Within DFT-PBE, Mn3Sn (#194) (remark: doubtful: it includes the strain energy of another functional's geometry) is found to have an energy of formation of 0.26 eV per atom.

Within SevenNet-0 (machine-learned potential), CoPdSi2 (P21) is found to have an energy of formation of -0.51 eV per atom.

Within PET-OMAD-S (machine-learned potential), a sheet of PbSnSe3 (#160) (1 layer) (remark: doubtful: it includes the strain energy of another functional's geometry) is found to have an energy of formation of -0.33 eV per atom.

Within DFT (LDA), Ga3P2As (#119) (remark: doubtful: it includes the strain energy of another functional's geometry) is found to have an energy of formation of -0.37 eV per atom.

BiSi2NbO8 (I-4m2) was studied in MACE-MPA-0 (machine-learned potential), where its energy of formation equals -2.44 eV per atom.

LaYAl6 (#187) was studied in DFT-PBEsol, where its energy of formation equals -0.44 eV per atom.

Na4SSe (P4/mmm) was studied in LAK (remark: doubtful: it includes the strain energy of another functional's geometry), where its energy of formation equals -1.29 eV per atom.

Fe4Ni3 (#12) was studied in MACE-MPA-0 (machine-learned potential), where its energy of formation equals 0.02 eV per atom.

SrAl2Si2 (P-3m1) was studied in PBE+D3 (remark: doubtful: it includes the strain energy of another functional's geometry), where its energy of formation equals -0.33 eV per atom.

Th8CdCu3 (#89) was studied in SevenNet-0 (machine-learned potential), where its energy of formation equals -0.08 eV per atom.

Within PBE+D3(BJ), Sn2GeS2Se4 (#8) is found to have an energy of formation of -0.33 eV per atom.

Within DFT (r2SCAN), LuNbO4 (#141) is found to have an energy of formation of -3.35 eV per atom.

OsCoSb4 (#10) was studied in PET-OMat-S (machine-learned potential), where its energy of formation equals -0.07 eV per atom.

Within DFT (LDA), MgSn2GeO4 (Pm) is found to have an energy of formation of -1.80 eV per atom.

ZrTi2N3 (#139) was studied in DFT-PBE (remark: doubtful: it includes the strain energy of another functional's geometry), where its energy of formation equals -1.75 eV per atom.

La10Sn6ICl (P-31m) was studied in DFT (LDA) (remark: doubtful: it includes the strain energy of another functional's geometry), where its energy of formation equals -1.00 eV per atom.